According to r2SCAN+U, perovskite DyO3V has an E_form of -3.3 eV per atom.